Computed values

Compound & Symmetry & System & Functional & Remark & Specific surface energy [J/m^2] \\
\hline
BaSi2 & P4332 & (001) surface, 8.3 Å film & DFT (LDA) & doubtful: it includes the strain energy of another functional's geometry & 0.88 \\
lithium scandium tetrafluoride & I4_1/a, no. 88 & (001) face, 10.0 Å film & DFT-HSE06 & - & 0.37 \\